First-principles data

* LaF3(0001), ligand transfer F* + AlH(CH3)2 → H* + AlF(CH3)2, which hands H to a top La atom (originally bonded to 9 F), 1.33 nm² cell: rev-vdW-DF2//r2SCAN+rVV10 (remark: not checked against measurements; other bonds change too) energy change of reaction, separated reactants to products after desorption 0.49 eV, reaction energy with products still adsorbed, relative to the separated reactants -0.97 eV, desorption energy of the product molecule 1.47 eV
* ordered Hf0.5Zr0.5O2 [Pc], tungsten-hydrogen pair (W(Hf)–H(i)), polar orthorhombic phase, Hf and Zr in alternate (001) planes, charge -2, spin 1/2, about C1 symmetry, nucleus: Zr with 7 O at 2.05 to 2.22 Å, 3.44 Å from the atom with the most spin: DD-PBE0 on HSE06 geometries (remark: hardly checked against measurements for such a metal; the isotropic part is numerically unsure by about 3 MHz; the isotropic part lacks core polarization) a_iso(⁹¹Zr) -10.8 MHz
* amorphous SiO2 surface model (OH coverage = 4.1 nm⁻²), band of the Si-O stretch of OH bonded to Si (mixed with the motion of the slab's own bonds; the higher in wavenumber of 2 such; 4 modes per cell) at the reacting site before the step O-H* + O-MoOCl3* → (O)2MoOCl2* + HCl (earlier: MoOCl4 binds at O-H and loses Cl as HCl), 1.5 nm² cell: rev-vdW-DF2 (remark: such values missed their lab check in r2SCAN+rVV10; one small patch, and a learned potential made the glass) intensity-weighted band centre (harmonic) 993 cm⁻¹
* Si0.5Ge0.5(100)-(2×1), with one H on each dimer atom, band of the umbrella of CH3 bonded to N (3 modes per cell) at the reacting site after the step Si-H* + Hf(NEtMe)4 → Si-Hf(NEtMe)3* + HNEtMe, 1.2 nm² cell: PBEsol (remark: not checked against measurements; one random arrangement of the alloy; the product may have lower forms) infrared band strength per cell for out-of-plane polarisation 3.6 km/mol
* pristine W(110) slab, band of the scissor of CH2 bonded to C and S (one mode per cell) at the reacting site after the step EtSH → SEt* + H* (EtSH dissociates at a bond to H), 1.1 nm² cell: rev-vdW-DF2 (remark: not checked against measurements; the product may have lower forms) infrared band strength per cell for out-of-plane polarisation 0.6 km/mol
* clean Ge(100)-p(2×2) buckled-dimer surface after addition of 3.1 HCl per nm², recoil ejection of GeCl from the surface, kick along the outward normal to the group GeCl as a whole, which has 3 Ge-Ge bonds to the surface and whose Ge lies 2.03 Å below the highest atom, 1.28 nm² cell at 0 K, one trajectory after a recoil of 6.964 eV: r2SCAN molecular dynamics restoring force on the GeCl group at t = 161.39 fs 0.74 eV/Å, restoring force on the GeCl group at t = 200.99 fs 0.38 eV/Å, restoring force on the GeCl group at t = 247.19 fs 0.20 eV/Å
* gaseous NiH(iPr-amd), name: (N,N'-diisopropylacetamidinato)hydridonickel: B2GP-PLYP-D3(BJ)//ωB97X-D3(BJ) (remark: the singlet is spin-contaminated, so the true gap may differ much) ΔE_elec(singlet − triplet) 0.41 eV
* tantalum phosphide (TaP) [I41md], free-standing (001) slab, 0.57 nm thick,, 4 atomic layers, unlike faces with the top one Ta-terminated, with 9 N atoms/nm² adsorbed in an ordered layer on the top face, 300 K, current along the more conductive in-plane <100> axis: PBEsol on rescaled r2SCAN geometries (remark: not checked against measurements) G_ball/W (ΔEF = -0.2 eV) 7.35 G₀/nm, G_ball/W (ΔEF = -0.1 eV) 8.86 G₀/nm, G_ball/W (ΔEF = +0.1 eV) 5.18 G₀/nm, G_ball/W (ΔEF = +0.2 eV) 4.38 G₀/nm
* elementary step Si2Cl6(ads) → SiCl2SiCl3(ads) + Cl(ads) on PF3-precovered (1.9 nm⁻²) δ-Ni2Si(100) with Ni termination, indexed in the b < a < c setting, 1.05 nm² cell: r2SCAN+rVV10//rev-vdW-DF2 (remark: the same calculation in rev-vdW-DF2 missed its lab check on clean surfaces' barriers; the clean surface's value is doubtful) change in apparent activation energy relative to the clean surface, both measured from the gas phase -0.05 eV
* bare rutile GeO2(110), etch step *GeCl2 + HCl(g) → *GeCl2-Cl + H (on 1 O) (HCl splitting its H-Cl bond; once the site has reacted with 2 HCl), 1.07 nm² cell: rev-vdW-DF2//r2SCAN+rVV10 (remark: not checked against measurements; an adsorbed atom ends beneath the surface; other bonds change too; sensitive to the slab's thickness) lowest-energy-product ΔE for the same dissociation, from separated reactants, bonding may differ from the equation -0.90 eV
* gallium zinc oxide (amorphous, 2 Ga per 1 Zn), Ga atom (bonded to 4 O and 1 H; to 4 O without the defect; 1.99 Å from the defect) at an O vacancy holding one H (charge +1; as H on metal; the missing O was bonded to 2 Ga and 1 Zn; nearest metals Ga at 1.6 Å, Zn at 2.4 Å, Ga at 2.4 Å, Ga at 3.1 Å and Ga at 3.1 Å): r²SCAN (remark: not checked against measurements; a learned potential made the glass; without the cell's charged background, about 0.2 eV higher per unit of positive charge; with the core hole its sign may differ) initial-state chemical shift of the Ga 1s binding energy from its mean in the defect-free film 0.10 eV, Ga 1s binding energy shift in the initial-state approximation, relative to the same atom without the defect 0.42 eV
* single Pt-for-Si substitution in the top atomic plane of the Mo/Si-terminated tetragonal MoSi2(110) slab: RPBE on rescaled rev-vdW-DF2 geometries (remark: the same calculation in rev-vdW-DF2 missed its lab check on pure metals) substitution energy of Pt for Si relative to bulk Pt and bulk Si -0.64 eV, segregation energy relative to the equivalent site 4.5 Å below the surface (negative if this site is favored) -2.83 eV
* YAG (YAG), yttrium-site rhodium (Rh(Y)): DD-RSH-CAM dNN(Rh–O) at q = +2 1.96 Å, off-center distance of the Rh dopant, charge state +2 0.56 Å, dNN(Rh–O) at q = +1 1.97 Å, off-center distance of the Rh dopant, charge state +1 0.54 Å, dNN(Rh–O) at q = 0 2.06 Å, off-center distance of the Rh dopant, charge state 0 0.31 Å
* wurtzite gallium nitride [P63mc], iron-zinc pair (Fe(Ga)–Zn(Ga)), charge -1, spin 5/2, about Cs symmetry, nucleus: Ga with 4 N at 1.91 to 1.96 Å, 3.16 Å from the atom with the most spin, mean of 2 alike: HSE06 ⁶⁹Ga nuclear quadrupole coupling eQV_zz/h -10.0 MHz, η_EFG 0.17, net unpaired spin inside the atomic Voronoi polyhedron 0.013 electrons, PAW-sphere s spin population of the atom 0.002 electrons, local p-channel spin population (PAW-sphere projection) 0.008 electrons, d-orbital spin population in the atom's PAW sphere 0.004 electrons
* TiAl3 [I4/mmm], He trapped at a vacancy of Al, the lowest of the inequivalent Al sites, He next to 4 Ti and 8 Al: RPBE on rescaled r2SCAN geometries (remark: not checked against measurements) binding energy of interstitial helium to the vacancy excluding ZPE (positive for attraction) 2.47 eV, energy released when the vacancy captures an interstitial He atom (positive if exothermic, with r²SCAN zero-point correction) 2.52 eV
* gaseous GeO(OH), name: hydroxooxogermanium: binary-encounter-Bethe (BEB) theory on Hartree-Fock orbitals with an ωB97M-V threshold (remark: this method missed its lab check; its ionization threshold is unsure) peak total electron-impact ionisation cross-section 5.79 Å²